HSE06 on r²SCAN geometries run on amorphous InGaZnO4 quenched at 270 K/ps, O atom (bonded to 2 Ga and 1 Zn at 1.88 to 2.09 Å), undefected host, quenched structure no. 4 (remark: such values missed their lab check; a learned potential made the glass) finished: ¹⁷O quadrupolar coupling constant C_Q = -3.99 MHz